- non-crystalline In–Ga–Zn oxide with [In]:[Ga]:[Zn] = 2:3:1, O atom (bonded to 2 In and 2 Ga at 1.84 to 2.29 Å), sample 6, generated by quenching, no defect introduced: r²SCAN with semicore states (remark: such values missed their lab check; a learned potential made the glass) NQCC C_Q for ¹⁷O 3.88 MHz
- non-crystalline In–Ga–Zn oxide with [In]:[Ga]:[Zn] = 1:2:1, O atom (bonded to 3 In and 1 Ga; 3.85 Å from the defect) at an O vacancy (charge 0; the missing O was bonded to 1 In and 2 Zn; nearest metals Zn at 1.6 Å, In at 1.6 Å, Zn at 1.9 Å, Ga at 3.4 Å and Ga at 3.6 Å): HSE06 on r²SCAN geometries (remark: such values missed their lab check; a learned potential made the glass) NQCC C_Q for ¹⁷O 2.63 MHz
- non-crystalline In–Ga–Zn oxide with [In]:[Ga]:[Zn] = 5:1:6, O atom (bonded to 2 In and 2 Zn at 1.96 to 2.30 Å), sample 6, generated by quenching, no defect introduced: LAK on r²SCAN geometries (remark: such values missed their lab check; a learned potential made the glass) NQCC C_Q for ¹⁷O -3.20 MHz
- non-crystalline In–Ga–Zn oxide with [In]:[Ga]:[Zn] = 1:3:6, O atom (bonded to 1 Ga and 3 Zn; 2.92 Å from the defect) at an O vacancy holding two H (charge +2; as one H on metal and a hydroxyl; the missing O was bonded to 2 Ga and 1 Zn; nearest metals Ga at 1.8 Å, Ga at 1.9 Å, Zn at 2.6 Å, Zn at 3.2 Å and Ga at 3.4 Å): LAK on r²SCAN geometries (remark: such values missed their lab check; a learned potential made the glass) NQCC C_Q for ¹⁷O -3.49 MHz